Computed values

K2SnF6 (P-3m1) by PBEsol -> enthalpy of formation -2.75 eV/atom
PtNi6AgAl8 (Cmmm) by r2SCAN -> cell parameter a 5.803 Å, unit-cell parameter b 24.25 Å, unit-cell parameter c 2.863 Å
CaCu2Al, (11-20) slab, approx. thickness 10 Å, Si instead of the outermost Al by PBEsol -> E_vac − EF 3.71 eV
Cs4TeSSe4 (Cm) by HSE06 -> crystallographic density Dx 4.120 g/cm3, mean nearest-neighbour distance 2.864 Å, cell parameter a 11.72 Å, unit-cell parameter b 8.142 Å, unit-cell parameter c 8.514 Å, angle β between the conventional lattice vectors a and c 92.11 degrees
Ti5Si3O (P63/mcm) by HSE06 -> c33 344.3 GPa, c44 128.7 GPa, Poisson's ratio νH in the Hill approximation 0.209
Pd5S2 (C2/c), (001) surface plane, t_film = 13.4 Å by HSEsol -> E_vac − EF 5.27 eV
Pd2AuBi, (110) film, about 9 Å thick, with Pt for the outermost Au by MS-PBEl -> E_vac − EF 4.60 eV
Cs2Sr2AsBi (P4mm), neutral arsenic self-interstitial (As_i), cell size N_atoms = 24 by TASK -> cell spin magnetic moment 1 μ_B, maximum spin magnetic moment on a single atom 0.224 μ_B
Ta4Mn (I4/m) by MGGAC -> density of states within about 0.2 eV of the Fermi energy 0.741 states/eV per atom
CsGaBr4 (Pnma), (100) surface, 12.2 Å film by HSE06 -> electron affinity χ 2.77 eV
Fe4P2O11 (P-1) by TM (remark: not the ground state) -> magnetic moment per atom 1.06 Bohr magnetons per atom
Pb3GeSi14C2 (Pm) by PET-MAD-S 1.6 (machine-learned potential) -> shear sound speed (polycrystalline) 3.114 km s⁻¹, Debye temperature derived from elastic moduli 374.6 K